hydrogen interstitial (H_i) in amorphous InGaZnO4, q = -1, hydroxyl site: O coordinated by Ga (1.89 Å), Zn (2.14 Å), Zn (2.43 Å), next O 1.9 Å away from H
functional: r²SCAN
remark: a learned potential made the glass; this method's wavenumbers just missed their lab check
harmonic O–H bond-stretching wavenumber: 3435 cm^-1
d_O-H: 0.980 Å
H Bader charge: 0.58 e

interstitial hydrogen in amorphous indium gallium zinc oxide (In:Ga:Zn = 5:1:6), q = -1, hydroxyl site: O coordinated by Zn (2.02 Å), In (2.13 Å), In (2.37 Å), next O 1.91 Å away from H
functional: r²SCAN
remark: a learned potential made the glass; this method's wavenumbers just missed their lab check
harmonic O–H bond-stretching wavenumber: 3310 cm^-1
d_O-H: 0.987 Å
H Bader charge: 0.62 e

interstitial hydrogen in amorphous indium gallium zinc oxide (In:Ga:Zn = 3:1:1), charge state +1, hydroxyl group, bonds O–Ga 1.92 Å, O–Zn 2.03 Å, O–In 2.59 Å, nearest H···O contact 1.93 Å
functional: r²SCAN
remark: a learned potential made the glass; this method's wavenumbers just missed their lab check
harmonic O–H bond-stretching wavenumber: 3386 cm^-1
d_O-H: 0.984 Å
H Bader charge: 0.61 e

interstitial hydrogen in amorphous indium gallium zinc oxide (In:Ga:Zn = 2:2:1), q = +1, hydroxyl site: O coordinated by Zn (1.99 Å), In (2.12 Å), In (2.55 Å), next O 1.85 Å away from H
functional: r²SCAN
remark: a learned potential made the glass; this method's wavenumbers just missed their lab check
harmonic O–H bond-stretching wavenumber: 3341 cm^-1
d_O-H: 0.985 Å
H Bader charge: 0.62 e